DFT (PBEsol) predicts that a Cd-for-Mg substitution (Cd_Mg) (10-fold site) in Mg-Y-Pt compound Mg5YPt in Cmcm (1 in 30) has a ΔE_sub of -0.3 eV.

r2SCAN meta-GGA gives a neutral Sr antisite on the Au site (Sr_Au) in Sr-Au compound Sr2Au in I4/mcm (24-atom cell) an average outward breathing displacement of the defect's nearest neighbours of 0.134 angstrom and a greatest distance moved by any host atom of 0.391 angstrom.

r2SCAN meta-GGA gives a neutral missing Hf atom (V_Hf) (site 1 of 2) in C4Hf2NbSi in Pmc21 (32-atom cell) an average outward breathing displacement of the defect's nearest neighbours of 0.127 angstrom and a greatest distance moved by any host atom of 0.181 angstrom.

optB86b-vdW gives a neutral Ag antisite on the Pd site (Ag_Pd) in palladium silver selenide Pd2AgSe4 in Fd-3m (56-atom cell) a density of states within about 0.4 eV of the Fermi energy of 0.512 states/eV per atom.

DFT (PBEsol) predicts that an Er-for-Ba substitution (Er_Ba) in barium silicide (BaSi2) in P4332 (1 in 8) has a highest spin moment of any atom of 2.377 Bohr magnetons.

r²SCAN+SOC predicts that a Sn-for-Hf substitution (Sn_Hf) in barium scandium hafnium oxide Ba3ScHf2O9 in P-3m1 (1 in 4) has a density of states within about 0.4 eV of the Fermi energy of 0.624 states/eV per atom.

r2SCAN meta-GGA gives the Mg-Y compound Mg2Y3 in P4/mmm a cell parameter a of 3.762 angstrom and a length of lattice vector c of 20.48 angstrom.

DFT (PBEsol) gives CaLaCo4P4 in P4/mmm a net magnetic moment μ of 0.2 μ_B/atom.

HSE06 hybrid DFT predicts that an Ag-for-Zn substitution (Ag_Zn) in orthorhombic zinc silicon nitride (1 in 8) has a calculated width of the largest electronic gap close to EF of 2.946 eV, a net μ_spin per cell of 1 Bohr magnetons and a highest spin moment of any atom of 0.299 Bohr magnetons.

HSE06 hybrid DFT predicts that Br substituting for O (site 3 of 3) in CsNbP2O8 in C2/m (1 in 24) has a calculated width of the largest electronic gap close to EF of 2.856 eV, a calculated HOMO-LUMO gap of 1.683 eV, a net μ_spin per cell of 1 Bohr magnetons and a highest spin moment of any atom of 0.535 Bohr magnetons.

MS-PBEl gives the ordered K0.2Na0.8I(110) surface in I4/mmm (9.8 Å film) an EA of 1.4 eV.

DFT (PBEsol) predicts that an Er-for-Mg substitution (Er_Mg) (4-fold site) in low-pressure magnesium boronitride (1 in 24) has a cell parameter a of 3.563 angstrom, a length of lattice vector c of 16.04 angstrom, a mean dopant-site bond length (CN = 4) of 2.256 angstrom and a relative change in mean atomic volume of 1.571 %.

HSE06 hybrid DFT gives the (110) face of Sc-Hf-Co compound ScHfCo2 in P4/mmm (4.4 Å film) a density of states within about 0.2 eV of the Fermi energy of 0.423 states/eV per atom, a spin polarisation near the Fermi level of -11.36 % and a highest spin moment of any atom of 1.658 Bohr magnetons.

HSE06 hybrid DFT gives CaMg14Hf in P4/mmm a density of states within about 0.4 eV of the Fermi energy of 0.468 states/eV per atom.

r2SCAN meta-GGA gives a neutral missing B atom (V_B) in BFe2SiY in I4mm (25-atom cell) a density of states within about 0.4 eV of the Fermi energy of 0.547 states/eV per atom, a spin polarisation near the Fermi level of -2.11 %, a net μ_spin per cell of 21.86 Bohr magnetons and a highest spin moment of any atom of 2.459 Bohr magnetons.

MACE-MPA-0 (machine-learned potential) gives a P-for-N substitution (P_N) in calcium subnitride (Ca2N) in R-3m (1 in 16) a ΔE_sub of 0.5 eV.

DFT (PBEsol) gives Pb substituting for Ga in GaAlB2As4 in Amm2 (1 in 4) a calculated HOMO-LUMO gap of 0.000 eV.

HSE06 hybrid DFT gives the (100) face of hafnium titanium silicide HfTiSi in P4/nmm (11.2 Å film) a calculated electronic band gap of 0.0 eV.

r²SCAN+rVV10 gives a neutral missing O atom (Va_O) (site 4 of 4) in barium vanadium oxide Ba2V5O9 in P4/mmm (32-atom cell) (remark: doubtful) a density of states within about 0.4 eV of the Fermi energy of 0.385 states/eV per atom, a spin polarisation near the Fermi level of 52.96 %, a net μ_spin per cell of 5.2 Bohr magnetons and a highest spin moment of any atom of 1.069 Bohr magnetons.

DFT (PBEsol) gives the Sc-Pt-Ag compound Sc3Pt2Ag3 in P-62m an elastic stiffness constant C33 of 126.8 GPa, an elastic stiffness constant C44 of 49.84 GPa, a νH of 0.327, a speed of sound (longitudinal, polycrystalline) of 4.184 km s⁻¹, a polycrystalline transverse sound velocity of 2.121 km s⁻¹ and a Debye temperature ΘD from the average sound velocity of 268.6 K.

HSE06 hybrid DFT gives the (010) face of Pt-Pd-Ga compound Pt3Pd2Ga in C2/m (12.5 Å film) a density of states within about 0.2 eV of the Fermi energy of 0.718 states/eV per atom.

DFT (PBEsol) predicts that the (100) face of hafnium tantalum molybdenum silicide Hf2TaMoSi2 in Pmn21 (7.0 Å film) has a vacuum work function of 4.1 eV.

HSE06+D3 predicts that AgNCO in P21/m has a calculated width of the largest electronic gap close to EF of 4.479 eV and a calculated HOMO-LUMO gap of 4.479 eV.

HSE12s gives Hf5Zn in Cmmm a density of states within about 0.4 eV of the Fermi energy of 0.805 states/eV per atom.